1. FeCoPtNi5 in Pmm2: GGA-PBEsol magnetization M 1.01 μB/atom
2. intermetallic TaCrIrNi in Pmmm: OFR2 magnetization M 0.32 μB/atom